DFT results

| formula | symmetry | system | method | remark | ΔE_sub [eV] |
|---|---|---|---|---|---|
| Ti3Cu2Al | P4/mmm | Pt substituting for Cu, 1 in 8 | optB88-vdW | doubtful: it includes the strain energy of another functional's geometry | -1.77 |
| Zr5Te4 | I4/m | Ca substituting for Zr (12-fold site), 1 in 15 | r2SCAN+D3(BJ)-ATM+SOC | doubtful: it includes the strain energy of another functional's geometry | 1.19 |
| Ga4 In2 S3 Te3 | - | Bi atom occupying a Te lattice site (next to 3 Ga) in a sheet, 1 in every 9 substituted | PET-MAD-S 1.6 (machine-learned potential) | - | 1.08 |
| Sr2ZnIn2 | C2/m | Mg substituting for Zn, 1 in 6 | DFT-PBEsol | - | 0.19 |
| stannite Cu2HgGeS4 | I-42m | Pt atom occupying a Cu lattice site, 1 in every 8 substituted | DFT-r2SCAN | - | 1.75 |
| Al1 C1 N1 Nb1 | P3m1 | Mo atom occupying a Nb lattice site (next to 1 C and 4 N), 1 in every 12 substituted | DFT-r2SCAN | - | 1.33 |
| Hf3 Y2 Zn2 | R3m | Al atom occupying a Zn lattice site (next to 4 Hf, 4 Y and 3 Zn), 1 in every 8 substituted | optB88-vdW | doubtful: it includes the strain energy of another functional's geometry | -0.06 |
| Ba1 O12 W4 | Im-3m | Ti atom occupying a W lattice site, 1 in every 8 substituted | r2SCAN+SOC | doubtful | -2.09 |
| InSb-I | - | Hg atom occupying an In lattice site, 1 in every 16 substituted | vdW-DF-C09 | - | 0.63 |
| monazite-type CaSO4 | - | vanadium atom occupying a S lattice site, 1 in every 4 substituted | DFT-HSE06 | - | -0.44 |
| La4Ag3Sn | I4/mmm | Bi substituting for Sn, 1 in 4 | DFT-r2SCAN | - | -0.19 |
| Ca1 Ga2 La2 Ni4 | C2/m | Mn atom occupying a Ni lattice site (4-fold site), 1 in every 12 substituted | DFT-r2SCAN | - | 0.74 |
| S1 Zr2 | P63/mmc | Mo atom occupying a Zr lattice site, 1 in every 16 substituted | DFT-HSE06 | - | 2.51 |
| Hg2 Mo2 O7 | P-1 | W atom occupying a Mo lattice site (site 1 of 2), 1 in every 8 substituted | r2SCAN+rVV10+SOC | doubtful: it includes the strain energy of another functional's geometry | -0.73 |
| I1 Pd1 Te1 | P42/mmc | Co atom occupying a Pd lattice site, 1 in every 8 substituted | DFT-PBEsol | - | 0.16 |
| Ca1 Pd2 Sb1 | Pnma | Zr atom occupying a Ca lattice site, 1 in every 8 substituted | r2SCAN-L | doubtful: it includes the strain energy of another functional's geometry | 0.98 |
| Ba5 O14 V5 | P-3m1 | Ca atom occupying a Ba lattice site (9-fold site), 1 in every 5 substituted | MS0 | doubtful: it includes the strain energy of another functional's geometry | 0.68 |
| PbCd2STe2 | P3m1 | Hg substituting for Cd (next to 4 Te), 1 in 8 | PET-OMat-S (machine-learned potential) | - | 0.63 |
| Al1 In3 Pd4 | R3 | Zn atom occupying an In lattice site, 1 in every 12 substituted | DFT-PBEsol | doubtful | 0.32 |
| Cu2 La2 O5 | Pbam | Zr atom occupying a Cu lattice site, 1 in every 8 substituted | DFT-HSE06 | - | -7.36 |
| Bi3 S3 Sb1 Te3 | Cm | As atom occupying a S lattice site (next to 3 Bi), 1 in every 9 substituted | DFT (LDA) | doubtful | 1.06 |
| Ti2PdZn | F-43m | Ga substituting for Zn, 1 in 8 | DFT-HSE06 | - | -0.99 |
| K1 La2 O6 Ta1 | R3 | W atom occupying a Ta lattice site, 1 in every 4 substituted | DFT-r2SCAN | - | 3.62 |
| In4 Sn5 | I4/mmm | Pb atom occupying a Sn lattice site (next to 8 In and 4 Sn), 1 in every 15 substituted | DFT-r2SCAN | - | -0.19 |
| Au2 Cu1 Pd5 | I4/mmm | Ag atom occupying a Pd lattice site (next to 4 Au and 8 Pd), 1 in every 20 substituted | PET-OMAD-S (machine-learned potential) | - | 0.12 |
| L10 CoPt | P4/mmm | Sc substituting for Pt, 1 in 16 | DFT-PBEsol | - | -1.08 |
| Bi1 Ti6 Zn1 | P-6m2 | Sb atom occupying a Bi lattice site, 1 in every 6 substituted | r2SCAN+SOC | doubtful: it includes the strain energy of another functional's geometry | -1.40 |
| Ga4 La1 Y3 | P4/mmm | Pb atom occupying a Ga lattice site, 1 in every 16 substituted | DFT-r2SCAN | - | 0.38 |
| Ir3 Pt1 | P4/mmm | Ni atom occupying a Pt lattice site, 1 in every 8 substituted | SevenNet-l3i5 (machine-learned potential) | - | -0.08 |
| Se4 V5 | I4/m | Sb atom occupying a vanadium lattice site (12-fold site), 1 in every 15 substituted | DFT-r2SCAN | - | 3.34 |
| SC16 GaAs | - | P atom occupying a Ga lattice site, 1 in every 16 substituted | DFT-PBEsol | - | 1.23 |
| kotulskite (PdTe) | P63/mmc | W substituting for Pd, 1 in 16 | DFT-r2SCAN | - | 2.25 |